Simulation summary

- epsilon1-Cu3Ge (space group Pmmn), dilute Na solute: DFT-r2SCAN ΔH<sub>sol</sub>(Na on Ge site) 1.20 eV, enthalpy of solution of Na substituting for Ge at the solubility limit 1.62 eV, volume change per Na atom substituting for Ge 3.9 Å^3, E<sub>b</sub>(Na_Ge–vacancy) 0.19 eV